Calculated properties

Crystal, Space group, Case, Theory, Remark, Result
Pt₂S₃Se₃Ta, No. 156, "neutral tantalum vacancy (V_Ta), 36-site supercell, all Δμ = 0 relative to the elemental phases", r²SCAN+rVV10, -, formation energy E_f 3.45 eV
CScSeY(112̄0) surface, No. 186, d_slab = 9.0 Å, r2SCAN, -, specific surface energy 1.40 J m⁻²
CdZn6Se7, R3m, "neutral O interstitial, 42-atom cell", PBEsol, -, calculated largest Eg near the Fermi energy 0.830 eV; calculated HOMO-LUMO gap 0.830 eV
PdAuIn, R-3m, "(11-20) surface, 8.8 Å film", r²SCAN+SOC, -, DOS within ~0.2 eV of EF 0.327 states/eV per atom
AlCCrTi(112̄0) surface, No. 187, d_slab = 5.8 Å, HSE06, -, vacuum work function 3.45 eV
Sb4Sc3BiSe6Te6, Pm, -, r²SCAN+D3(BJ), -, electron effective mass 0.25 m_e
AuNi, No. 129, -, HSE06, doubtful, spin polarisation in the vicinity of the Fermi level -5.90 %
dipalladium silicide, No. 129, "neutral palladium antisite on the silicon site (Pd_Si), 24-atom supercell", TASK, -, DOS within ~0.4 eV of EF 0.353 states/eV per atom